DFT results

Crystal & Case & Method & Remark & Result \\
\hline
β-Si3N4(10-10) with 4.5 NH2 and 4.5 NH per nm² & etch step (*N)3SiF + HF(g) → (*N)2SiF2 + *NH (HF breaking the Si-N back bond, with a neighbouring group of the surface as the proton's relay), 1.32 nm² cell & r2SCAN+rVV10 & charges from the smooth valence density & total Bader charge of the atoms that came from the gas (with the products adsorbed) -0.42 e \\
h-BN monolayer & reaction H2O → OH* + H* (dissociative adsorption), 1.35 nm² cell & r2SCAN+rVV10 & charges from the smooth valence density & total Bader charge of the atoms that came from the gas (at the transition state) -0.15 e; total Bader charge of the atoms that came from the gas (with the products adsorbed) -0.32 e \\
fluorinated monoclinic ZrO2(001), with 7.5 bridging F per nm² & etch step HBr(g) → Br (on 1 Zr) + H (on 1 O) (HBr splitting its H-Br bond, starting over Zr and O), 1.07 nm² cell & r2SCAN+rVV10 & charges from the smooth valence density & total Bader charge of the atoms that came from the gas (with the products adsorbed) 0.05 e \\
bare α-quartz SiO₂(0001) closed by siloxane bridges & etch step (*O)2SiF2 + HF(g) → (*O)SiF3 + *OH (HF breaking the Si-O back bond; once the site has reacted with 2 HF), 1.44 nm² cell & r2SCAN+rVV10 & charges from the smooth valence density & total Bader charge of the atoms that came from the gas (at the transition state) -0.08 e; total Bader charge of the atoms that came from the gas (with the products adsorbed) -0.14 e \\
uncovered (010) surface of beta-phase Ga₂O₃ & etch step PF3(g) → F (on 2 Ga) + PF2 (on 1 Ga and 1 O), with the surface's Ga-O parted (PF3 breaking its P-F bond), 1.37 nm² cell & r2SCAN+rVV10 & the surface is metastable, as it has a lower form; charges from the smooth valence density & total Bader charge of the atoms that came from the gas (with the products adsorbed) 0.19 e \\